{"compound": "β-Si3N4", "space_group": "P63/m", "system": "O migration by the vacancy mechanism, path: the lowest for long-range travel along one line, on N's site, paired with a vacancy of N, charge +2", "method": "HSE06", "remark": "the pair may not be bound; not checked against measurements", "migration energy [eV]": 5.04}
{"compound": "hexagonal lanthanum oxide", "space_group": "P-3m1", "system": "interstitial Ru (Ru_i) diffusion, path: the lowest for long-range travel within one plane, charge +1", "method": "r2SCAN", "remark": "not checked against measurements", "migration energy [eV]": 2.09, "migration volume (positive if pressure raises the barrier) [Å³]": 15.0}